First-principles data

fluorinated monoclinic ZrO2(001), with 7.5 bridging F per nm², recoil ejection of O from the surface, kick along the outward normal to the O atom, which has 3 O-Zr bonds to the surface and lies 1.75 Å below the highest atom, 1.07 nm² cell at 0 K, one trajectory after a recoil of 12.27 eV | r2SCAN molecular dynamics | sphere-integrated magnetic moment on the O after 4.48 fs 0.00 Bohr magnetons | sphere-integrated magnetic moment on the O after 9.2 fs 0.00 Bohr magnetons | sphere-integrated magnetic moment on the O after 13.49 fs 0.00 Bohr magnetons | sphere-integrated magnetic moment on the O after 19.48 fs 0.65 Bohr magnetons | sphere-integrated magnetic moment on the O after 26.56 fs 0.91 Bohr magnetons | sphere-integrated magnetic moment on the O after 33.38 fs 0.99 Bohr magnetons
bare GaAs(110), Al atom (bonded to 3 C, and to As of the surface) of intact adsorbed AlMe3, coverage 0.74 per nm² | PBEsol ΔSCF on r2SCAN+rVV10 geometries (remark: not checked against measurements) | EB(Al 2p3/2) − EB(Al 2p3/2, Al bonded to 3 C in gaseous AlMe3) -1.27 eV